Simulation summary

Calculations on Ag(C4H4N2)(NO2) (space group C2/c) with r2SCAN+rVV10 shifted to the HSE06 gap yield a principal refractive index at 589 nm (axis inclined 34° to c) of 1.65, a refractive index along the b axis at 589 nm of 1.99 and a refractive index at 589 nm for light polarized at 40° to a of 2.08.